Calculated properties

Compound & Space group & Theory & Lattice parameter a [angstrom] & Lattice parameter c [angstrom] & Crystal density [g/cm3] & ⟨d$_{NN}$⟩ [angstrom] \\
\hline
Ba4 Br1 H1 N2 & R$\bar{3}$m, rhombohedral & DFT-r2SCAN & 4.076 & 44.45 & 5.127 & 2.895 \\